In2AsBi (space group I-42d) by r2SCAN meta-GGA -> lattice constant a 6.445 Å, lattice constant c 12.77 Å, density 6.431 g/cm³, mean distance to the nearest neighbour 2.728 Å, shortest distance between two atoms 2.669 Å
hexagonal Nb<sub>2</sub>CN (space group P-6m2, #187) by r2SCAN meta-GGA -> lattice constant a 3.005 Å, lattice constant c 17.19 Å
tetragonal Fr<sub>2</sub>SnI<sub>4</sub> (francium tin iodide) (space group I4/mmm, #139) by HSE06 hybrid DFT -> lattice constant a 6.252 Å, lattice constant c 19.63 Å, density 4.642 g/cm³, mean distance to the nearest neighbour 3.364 Å, shortest distance between two atoms 3.126 Å
MgZnGa4O8 (space group R3m) by HSE06 hybrid DFT -> lattice constant a 5.882 Å, lattice constant c 14.35 Å
double perovskite Sr<sub>2</sub>IrCuO<sub>6</sub> by r2SCAN meta-GGA (remark: not the ground state) -> lattice constant a 5.390 Å, lattice constant c 8.414 Å
Ga2PdSc4Zn (space group R-3m) by r2SCAN meta-GGA -> lattice constant a 4.711 Å, lattice constant c 23.04 Å, density 5.525 g/cm³, mean distance to the nearest neighbour 2.866 Å, shortest distance between two atoms 2.851 Å
tetragonal CoIn<sub>6</sub> intermetallic (space group P4/mmm, #123) by r2SCAN meta-GGA -> lattice constant a 4.465 Å, lattice constant c 8.114 Å
Al2S3 (space group I41md), Sb substituting for S (3-fold site), 1 in 24 by r2SCAN meta-GGA -> lattice constant a 6.777 Å, lattice constant c 10.78 Å, mean distance from the doped site to its 3 nearest neighbours 2.614 Å, change in volume per atom 2.882 %
rhombohedral Fe<sub>3</sub>GaAl intermetallic (space group R-3m, #166), cadmium substitutional on aluminum, 16.7% Cd by DFT (PBEsol) -> lattice constant a 4.980 Å, lattice constant c 18.24 Å, mean distance from the doped site to its 9 nearest neighbours 2.708 Å, change in volume per atom 1.025 %
tetragonal Cs<sub>3</sub>PtO<sub>4</sub> (cesium platinum oxide) (space group I4/mmm, #139) by r2SCAN meta-GGA -> lattice constant a 6.813 Å, lattice constant c 7.797 Å
tetragonal Ta<sub>3</sub>Ru intermetallic (space group P4/mmm, #123), gold substitutional on ruthenium, 1 in 8 by DFT (PBEsol) -> lattice constant a 3.206 Å, lattice constant c 6.460 Å, mean distance from the doped site to its 8 nearest neighbours 2.792 Å, change in volume per atom 0.794 %
tetragonal Ba<sub>7</sub>Bi<sub>3</sub>O<sub>2</sub> (barium bismuth oxide) (space group I4/mmm, #139) by r2SCAN meta-GGA -> lattice constant a 5.368 Å, lattice constant c 29.64 Å
orthorhombic YCo<sub>2</sub>Ga<sub>2</sub> intermetallic (space group Cmme, #67), titanium substitutional on yttrium, 1 in 6 by r2SCAN meta-GGA -> lattice constant a 5.687 Å, lattice constant b 5.683 Å, lattice constant c 9.642 Å, mean distance from the doped site to its 16 nearest neighbours 3.084 Å, change in volume per atom -1.225 %
L10 CoPt, molybdenum substitutional on cobalt, 1 in 16 by DFT (PBEsol) -> lattice constant a 2.660 Å, lattice constant c 3.694 Å, mean distance from the doped site to its 12 nearest neighbours 2.659 Å, change in volume per atom 0.900 %
monoclinic RhPd<sub>3</sub>Ge<sub>4</sub> (rhodium palladium germanide) (space group Pm, #6) by r2SCAN meta-GGA -> lattice constant a 5.730 Å, lattice constant b 3.511 Å, lattice constant c 6.293 Å
TiVGe (space group Pnma) by r2SCAN meta-GGA -> lattice constant a 6.625 Å, lattice constant b 3.380 Å, lattice constant c 8.021 Å, density 6.341 g/cm³, mean distance to the nearest neighbour 2.533 Å, shortest distance between two atoms 2.491 Å